Calculated properties

| crystal | space group | system | method | remark | result |
|---|---|---|---|---|---|
| face-centered cubic In | - | - | vdW-DF-C09 | - | average DOS within approximately ±0.2 eV of the Fermi level 0.467 states/eV per atom; avg. Fermi velocity v$_F$ 14.24 10⁵ m/s; C11 39.87 GPa; C12 40.57 GPa; C44 10.37 GPa |
| AlCoGeN | P-6m2 | at 1.5 GPa | GGA-PBE | - | average DOS within approximately ±0.2 eV of the Fermi level 0.493 states/eV per atom |
| Nb$_4$C$_2$PS | P$\bar{6}$m2, hexagonal | biaxially strained by +2.4% in the (0001) plane, cell otherwise fixed | PW91 | - | average DOS within approximately ±0.2 eV of the Fermi level 0.418 states/eV per atom |
| Rh$_5$Ni | P$\bar{6}$m2, hexagonal | - | DFT-LDA | - | average DOS within approximately ±0.2 eV of the Fermi level 1.738 states/eV per atom |
| Ge2SbGaTe5 | P3m1 | - | LDA+SOC | - | average DOS within approximately ±0.2 eV of the Fermi level 0.324 states/eV per atom |
| Hf$_3$NbN$_4$ | C2/m, monoclinic | biaxially strained by +2.4% in the (010) plane, cell otherwise fixed | GGA-PBE | - | average DOS within approximately ±0.2 eV of the Fermi level 0.342 states/eV per atom; ΔE vs. the undeformed cell 24.39 meV/atom; direction-averaged in-plane stress σ$_{ip}$ (positive for tension) 13.13 GPa |
| MnPdNi$_2$ | R3m, rhombohedral | - | r2SCAN meta-GGA | not the ground state | average DOS within approximately ±0.2 eV of the Fermi level 0.909 states/eV per atom; avg. Fermi velocity v$_F$ 3.227 10⁵ m/s; degree of spin polarisation around E$_F$ -67.32 %; maximum local spin moment 3.608 μ_B |
| B$_4$N$_3$As | Pmm2, orthorhombic | biaxially strained by +1% in the (100) plane, cell otherwise fixed | GGA-PBEsol | - | average DOS within approximately ±0.2 eV of the Fermi level 0.053 states/eV per atom; ΔE vs. the undeformed cell 2.958 meV/atom; direction-averaged in-plane stress σ$_{ip}$ (positive for tension) 7.073 GPa |
| NbWO$_4$ | Cmmm, orthorhombic | - | r2SCAN+D3(BJ) | - | average DOS within approximately ±0.2 eV of the Fermi level 0.488 states/eV per atom |
| CrMoCN | P$\bar{6}$m2, hexagonal | - | GGA-PBE | - | average DOS within approximately ±0.2 eV of the Fermi level 0.375 states/eV per atom |
| HfNb$_2$TiSi$_4$ | Pmmm, orthorhombic | external pressure of 10 GPa | vdW-DF-C09 | - | average DOS within approximately ±0.2 eV of the Fermi level 0.481 states/eV per atom |
| Si$_5$C$_3$Ge$_2$ | R3m, rhombohedral | - | GGA-PBE | - | average DOS within approximately ±0.2 eV of the Fermi level 0.224 states/eV per atom |
| Ta$_4$C$_5$ | I4/m, tetragonal | - | PW91 | - | average DOS within approximately ±0.2 eV of the Fermi level 0.377 states/eV per atom |
| TiAl$_2$ | Cmmm, orthorhombic | (001)-plane biaxial strain: +0.75% | GGA-PBE | - | average DOS within approximately ±0.2 eV of the Fermi level 0.445 states/eV per atom; ΔE vs. the undeformed cell 1.248 meV/atom; direction-averaged in-plane stress σ$_{ip}$ (positive for tension) 1.579 GPa |
| hcp Hf | - | - | revPBE | - | average DOS within approximately ±0.2 eV of the Fermi level 0.784 states/eV per atom |
| Ag2CuSn | Pmn21 | - | r2SCAN meta-GGA | - | average DOS within approximately ±0.2 eV of the Fermi level 0.241 states/eV per atom |
| Ru$_2$Cl$_3$Br$_3$ | Amm2, orthorhombic | (001)-plane biaxial strain: +2.4% | GGA-PBE | - | average DOS within approximately ±0.2 eV of the Fermi level 0.848 states/eV per atom |
| AuCuPdSn | P3m1, trigonal | - | r2SCAN meta-GGA | - | average DOS within approximately ±0.2 eV of the Fermi level 0.415 states/eV per atom; avg. Fermi velocity v$_F$ 7.878 10⁵ m/s |
| MoWO$_5$ | I4mm, tetragonal | - | r2SCAN meta-GGA | - | average DOS within approximately ±0.2 eV of the Fermi level 0.391 states/eV per atom |
| ThCr2Si2-type BaRu$_2$As$_2$ | - | - | PW91 | - | average DOS within approximately ±0.2 eV of the Fermi level 0.342 states/eV per atom |
| MoVTe$_4$ | P$\bar{6}$m2, hexagonal | - | DFT-LDA | - | average DOS within approximately ±0.2 eV of the Fermi level 0.423 states/eV per atom; degree of spin polarisation around E$_F$ -14.70 %; maximum local spin moment 0.681 μ_B |
| TiReS$_4$ | P$\bar{6}$m2, hexagonal | with the lattice vectors of WReS$_4$ | PBE+D3(BJ) | - | average DOS within approximately ±0.2 eV of the Fermi level 0.760 states/eV per atom; degree of spin polarisation around E$_F$ 20.39 %; maximum local spin moment 0.319 μ_B |
| VWCP | R3m, rhombohedral | - | RPBE | - | average DOS within approximately ±0.2 eV of the Fermi level 0.525 states/eV per atom; avg. Fermi velocity v$_F$ 3.415 10⁵ m/s |
| 1T-TaSe2 | P-3m1 | -2.25% biaxial strain in the (0001) plane | DFT-LDA | - | average DOS within approximately ±0.2 eV of the Fermi level 0.440 states/eV per atom; avg. Fermi velocity v$_F$ 6.590 10⁵ m/s; ΔE vs. the undeformed cell 12.54 meV/atom; direction-averaged in-plane stress σ$_{ip}$ (positive for tension) -4.489 GPa |
| ReSSe | P$\bar{3}$m1, trigonal | - | DFT-LDA | - | average DOS within approximately ±0.2 eV of the Fermi level 0.629 states/eV per atom |
| WMoN$_2$ | P$\bar{3}$m1, trigonal | - | DFT-LDA | - | average DOS within approximately ±0.2 eV of the Fermi level 0.434 states/eV per atom; avg. Fermi velocity v$_F$ 7.415 10⁵ m/s |
| BaTi$_3$O$_6$ | P4/mmm, tetragonal | - | GGA-PBE | - | average DOS within approximately ±0.2 eV of the Fermi level 0.369 states/eV per atom; degree of spin polarisation around E$_F$ 54.31 %; maximum local spin moment 1.039 μ_B |
| Al4C2Ge | R3m | at 16 GPa | DFT-LDA | - | average DOS within approximately ±0.2 eV of the Fermi level 0.357 states/eV per atom |
| Mn2Fe3Co3 | Pmm2 | +3.6% uniaxial strain along [100] | GGA-PBEsol | doubtful | average DOS within approximately ±0.2 eV of the Fermi level 1.263 states/eV per atom; degree of spin polarisation around E$_F$ 14.22 %; maximum local spin moment 1.825 μ_B; ΔE vs. the undeformed cell 14.21 meV/atom; axial stress under uniaxial loading (tensile positive) 12.12 GPa |
| SrCN2 | R-3m | - | AM05 | doubtful | average DOS within approximately ±0.2 eV of the Fermi level 0.117 states/eV per atom |
| AlTaSe$_2$Te$_2$ | - | atomically thin sheet | GGA-PBE | - | average DOS within approximately ±0.2 eV of the Fermi level 0.307 states/eV per atom |
| Ta | Fm-3m | - | WC | - | average DOS within approximately ±0.2 eV of the Fermi level 1.239 states/eV per atom; avg. Fermi velocity v$_F$ 5.572 10⁵ m/s |